Calculated properties

Ti6ZnBi (P-6m2) by DFT (r2SCAN) -> ρλ along the worst axis 38.9 ×10⁻¹⁶ Ω m², spin polarization of the current 17 %
La2RhAl3 (P63/mmc) by DFT (r2SCAN) -> ρλ along the worst axis 23.3 ×10⁻¹⁶ Ω m²
Gd2Co2Al (Immm) by DFT (r2SCAN) -> ρλ along the worst axis 23.5 ×10⁻¹⁶ Ω m², spin polarization of the current -28 %
Ti3FeAs2 (P-4m2) by DFT (r2SCAN) -> ρλ along the worst axis 27.9 ×10⁻¹⁶ Ω m²
MnPt3Al (C2/c) by DFT (r2SCAN) -> ρλ along the worst axis 21.6 ×10⁻¹⁶ Ω m²
La4CoPt (C2/c) by DFT (r2SCAN) -> ρλ along the worst axis 42.0 ×10⁻¹⁶ Ω m²
Zr3RhPdAuZn3 (P-6) by DFT (r2SCAN) -> ρλ along the worst axis 32.8 ×10⁻¹⁶ Ω m²
Ni5PdPt6 (Cmmm) by DFT (r2SCAN) -> ρλ along the worst axis 8.95 ×10⁻¹⁶ Ω m², spin polarization of the current 20 %
CaMg4 (I4/m) by DFT (r2SCAN) -> ρλ along the worst axis 16.2 ×10⁻¹⁶ Ω m²
LaCuAlSi2 (I-4m2) by DFT (r2SCAN) -> ρλ along the worst axis 22.7 ×10⁻¹⁶ Ω m²
Y2Zn2In3 (Cmcm) by DFT (r2SCAN) -> ρλ along the worst axis 56.6 ×10⁻¹⁶ Ω m²
Y6Cu2C (P21/c) by DFT (r2SCAN) -> ρλ along the worst axis 46.1 ×10⁻¹⁶ Ω m², spin polarization of the current -13 %
Ba2RhZn3Ge4 (P-4m2) by DFT (r2SCAN) -> ρλ along the worst axis 39.2 ×10⁻¹⁶ Ω m²
Y3MgCu3 (Cmcm) by DFT (r2SCAN) -> ρλ along the worst axis 33.5 ×10⁻¹⁶ Ω m²
Li2MgPt2Si2 (R-3m) by DFT (r2SCAN) -> ρλ along the worst axis 91.2 ×10⁻¹⁶ Ω m²
NbCoB2 (Pnma) by DFT (r2SCAN) -> ρλ along the worst axis 30.4 ×10⁻¹⁶ Ω m²
YRhSbO (P4/nmm) by DFT (r2SCAN) -> ρλ along the worst axis 444 ×10⁻¹⁶ Ω m²
SrPtZn2 (R-3m) by DFT (r2SCAN) -> ρλ along the worst axis 38.4 ×10⁻¹⁶ Ω m²
Ba3RhGa3 (C2/m) by DFT (r2SCAN) -> ρλ along the worst axis 89.8 ×10⁻¹⁶ Ω m²
Sr3Pt4Sb4 (Immm) by r2SCAN+rVV10 -> ρλ along the worst axis 30.0 ×10⁻¹⁶ Ω m²
LaCoIr2Al4 (R-3m) by DFT (r2SCAN) -> ρλ along the worst axis 132 ×10⁻¹⁶ Ω m²
Sc4Ru5Al (P4/mmm) by DFT (r2SCAN) -> ρλ along the worst axis 12.5 ×10⁻¹⁶ Ω m², spin polarization of the current 2 %
Y2Pt3AgSi4 (P-4m2) by DFT (r2SCAN) -> ρλ along the worst axis 21.8 ×10⁻¹⁶ Ω m²
Ce5Ru3Al2 (R3) by DFT (r2SCAN) -> ρλ along the worst axis 50.2 ×10⁻¹⁶ Ω m², spin polarization of the current -34 %
Pd5Au (C2/m) by DFT (r2SCAN) -> ρλ along the worst axis 8.61 ×10⁻¹⁶ Ω m², spin polarization of the current 12 %
Ba2Al2Sb3 (C2/m) by r2SCAN+rVV10 -> ρλ along the worst axis 258 ×10⁻¹⁶ Ω m²
VFe2Pd9 (P4/mmm) by DFT (r2SCAN) -> ρλ along the worst axis 32.1 ×10⁻¹⁶ Ω m², spin polarization of the current 22 %
NbNi6Ga (P4/mmm) by DFT (r2SCAN) -> ρλ along the worst axis 40.2 ×10⁻¹⁶ Ω m²
BaPt2Si4 (I4/mmm) by DFT (r2SCAN) -> ρλ along the worst axis 17.0 ×10⁻¹⁶ Ω m²
LaNiRuAs2 (P4/nmm) by DFT (r2SCAN) -> ρλ along the worst axis 23.1 ×10⁻¹⁶ Ω m²
NiCu6Ga (I4/mmm) by DFT (r2SCAN) -> ρλ along the worst axis 10.0 ×10⁻¹⁶ Ω m²
Ce2UNpN4 (P2/m) by DFT (r2SCAN) -> ρλ along the worst axis 38.8 ×10⁻¹⁶ Ω m²